Compound, Symmetry, System, Theory, Remark, Result
the reaction HCHO* → HCO* + H* on Al/Ir-terminated IrAl(110), -, -, RPBE//rev-vdW-DF2, -, "activation energy (Ea) relative to the adsorbed reactant state 0.49 eV; Ea,app (from the gas-phase reactant) -0.09 eV"
the aqueous equilibrium [Ru(H2O)6]³⁺ + H2NSO3⁻ ⇌ [Ru(H2NSO3)(H2O)5]²⁺ + H2O, -, "ligand, in any protonation state: sulfamate", ωB97M-V/SMD//B3LYP-D4 with 12 explicit outer waters, this method missed its lab check; the method's mean absolute error on like measurements is 1.8 log units, lg K for complex formation at 25 °C 4.8; standard reaction Gibbs energy at 25 °C -27.1 kJ mol⁻¹
monoclinic hafnia, -, "Be_Hf center, total spin moment of 0 μB in the 0 charge state and 1 μB in the -1 charge state, with a metastable structure in the 0 charge state", HSE, it has rearranged away from the named sites; the same atoms are lower as another defect; one charge is never the lowest (negative U), acceptor level (0/1-) above Ev 1.13 eV; acceptor level (0/1-) below Ec 4.59 eV
indium gallium zinc oxide, R3m, "Ti_In center, modeled as ordered, net charge +1 per defect, ignoring phonon scattering by free carriers, mean over all directions", HSE06 (partly with r2SCAN force constants) + T-matrix and Boltzmann transport, "the same calculation in r2SCAN missed its lab check on dopants that give free carriers; the defect's scattering is probably a little low; the change in the bonds probably reaches beyond the atoms calculated; the real, disordered material conducts heat much less well", critical defect concentration for a 10% drop in κL at 300 K 8.1e+19 cm^-3
niobium disilicide, P6_222, V_Si center, r²SCAN, -, defect relaxation volume (243-site supercell) -1.1 Å^3; separation between the vacancy center and the closest silicon atom 2.49 angstrom
the gas-phase ion-pair formation e⁻ + GeMe3Cl → GeMe3⁺ + Cl⁻ + e⁻, -, -, PBE0-D3(BJ)//ωB97X-D3(BJ), not checked against measurements, thermodynamic threshold energy at 0 K 7.19 eV
single Au adatom at a square-microfacet (A-type) step on the Ni(111) surface, -, -, RPBE, the same calculation in r2SCAN+rVV10 missed its lab check on metal adatoms, "adatom adsorption energy at the lower step edge, referenced to the isolated atom (negative if bound) -3.024 eV"
gas-phase dissociative ionization e⁻ + Hdmap → CH3CH(CH2)OH⁺ (rearranged) + NMe2 + 2 e⁻, -, parent molecule: 1-dimethylamino-2-propanol, B2GP-PLYP-D3(BJ)//ωB97X-D3(BJ), this method's mean absolute error is over its lab check's limit, thermodynamic threshold energy at 0 K 9.10 eV
silicon nitride, -, "primary N recoil, β-Si3N4, PKA on a threefold axis and bonded to 3 Si, 182-atom supercell, 0 K, recoil direction ~3° from [0001], 87° from the direction to a bonded neighbor, impact parameter 0.1 Å with the N atom 2.9 Å ahead, single trajectory, PKA energy 17.2 eV", PBEsol on r2SCAN geometries, not checked against measurements, total formation energy of the relaxed residual defects 9.64 eV
am-SiO2 with a surface OH concentration of 4.1 per nm², -, "C atom (in a molecule with no bond to the surface; bonded to O and Ru; C-O 1.17 Å, C-Ru 1.86 Å) of intact adsorbed tricarbonyl(1,3-cyclohexadiene)ruthenium, adsorbed at a surface density of 0.69 × 10¹⁴ per cm²", PBEsol ΔSCF on r2SCAN+rVV10 geometries, "not checked against measurements; one small patch, and a learned potential made the glass; the surface is metastable, as it has a lower form", core-level C 1s binding-energy shift (relative to C bonded to O and Ru in gaseous Ru(chd)(CO)3) -0.33 eV
W, Im-3m, S on W's site at the coherent twin boundary on (112), r²SCAN, -, "Q_Bader(S), site nearest the fault plane -1.09 e; dNN(S), site closest to fault plane 2.44 angstrom; sulfur Bader net charge away from the fault (bulk-like site) -0.99 e; distance between S and its closest neighboring atom, far from the fault 2.488 angstrom; ΔV_rel at a site remote from the fault plane -1.2 Å^3"
reaction HF + Si(OH)2(NH2)2 → NH3 + SiF(OH)2(NH2) in aqueous solution, -, "solutes in molecular (undissociated) form, 1 M in pure water, implicit solvation only", LC-ωPBE-D3(BJ)/SMD//B3LYP-D4, checked against only a few measurements; the continuum hydrates HF too weakly, free energy of reaction ΔGr (T = 25 °C) -82.2 kJ mol⁻¹
W on Se's site in free-standing monolayer WSe2 (2H) under 2% biaxial tension, -, -, r2SCAN+rVV10 + SOC, such values missed their lab check, acceptor level (0/1-) above Ev 0.99 eV; acceptor level (0/1-) below Ec 0.18 eV; CTL (0/-1) w.r.t. vacuum -4.18 eV
copper–yttrium neutral-atom pair in isolation, -, "lowest state identified, atoms colliding head-on, vs. initial relative kinetic energy", scalar-relativistic MP2, "not checked against measurements; less sure, as one determinant describes the pair poorly", turning-point distance for a collision energy of 3 eV 1.724 angstrom; turning-point distance for a collision energy of 10 eV 1.513 angstrom; turning-point distance for a collision energy of 30 eV 1.284 angstrom; turning-point distance for a collision energy of 100 eV 1.028 angstrom; turning-point distance for a collision energy of 300 eV 0.807 angstrom
Cl substituting for Al at the metastable form of the coincidence interface of Al-terminated θ-CuAl2(001) with Ta-terminated WC-type TaN(0001), -, "one solute atom per 1.08 nm², matched at 3:15 surface cells, rotated by 15°, TaN strained by 0.1% and -3.7%", RPBE, "not checked against measurements; an idealized interface, with no sites tried inside the TaN; the clean interface may be only metastable", solute segregation energy to the energetically preferred site from a substitutional site in bulk CuAl2 (negative if bound) -0.56 eV
amorphous Al2O3 film surface with an areal OH density of 7.2/nm², -, "reaction O-H* + hexyne → O-(hexyne·H)* (hexyne = 3-hexyne), surface cell area 1.11 nm², p = 10 Pa", transition-state theory on HSE06-D3(BJ)//r2SCAN+rVV10, r2SCAN+rVV10 missed its lab check on sticking probabilities; a lower path may exist; includes a surface proton's move; one patch of a glass that a learned potential made; the slab has a lower form, "activation energy for reaction out of the adsorbed state from the Arrhenius equation at 250 °C 1.79 eV; log10 of the rate constant from the adsorbed state in s⁻¹ at 250 °C -6.1; common logarithm of the rate coefficient for the reverse process (per second) at 250 °C -2.3; lg(rf / s⁻¹) per site, reverse reaction excluded, T = 250 °C -11.3"